Computed values

[HSE] ZnGeN2 [P3m1], (11-20) surface, 9.6 Å film: calculated band gap = 1.1 eV [expt.: bulk ZnGeN2 (Pna21): band gap 3.4 eV (direct)]
[GGA-PBEsol] BaInBO3F2 [#190], point defect v_{In}⁰, 48-atom supercell, elemental reference states: formation energy = 8.3 eV